Computed values

[HSE06 hybrid DFT] CuAu-ordered AlGaAs₂ (P4̄m2, no. 115), vanadium dopant on an Al site, an ordered alloy: minimum V–As interatomic distance in charge state -1 = 2.50 angstrom, off-centre displacement of the V atom at charge -1 = 0.14 angstrom